NiO, sheet, on the lattice of SnO by WC (remark: doubtful: the cell isn't fully relaxed) → work function 5.20 eV
NbS2, 2D form by DFT (PBEsol) → work function 6.12 eV
V2GeO2, 2D form by BLYP (remark: doubtful) → work function 4.82 eV
Zr2P2ClBr, sheet, -1% biaxial strain in its plane by optB88-vdW (remark: doubtful) → work function 4.20 eV
VSe2, 2D form, at the lattice parameters of MoSe2 by DFT (PBEsol) → work function 5.47 eV
LuTaS2Se2, sheet, +0.5% biaxial strain in its plane by rSCAN (remark: doubtful) → work function 5.87 eV
In6SSe2Te6, 2D form, at the lattice parameters of Sb6SSe2Te6 by DFT (PBEsol) (remark: doubtful) → work function 5.35 eV
SnZrSe2Te2, sheet, -1.2% biaxial strain in its plane by DFT (PBEsol) → work function 5.52 eV
Nb4Te3SSe4, 2D form, +1.6% uniaxial strain along the shortest lattice vector by DFT (PBEsol) (remark: doubtful) → work function 4.92 eV
GaSbSe3, sheet by AM05 → work function 5.17 eV
FeSe, 2D form, +2% uniaxial strain along the shortest lattice vector by DFT-LDA (remark: doubtful) → work function 4.60 eV
GaSbSe2Te, 2D form by DFT (PBEsol) → work function 5.30 eV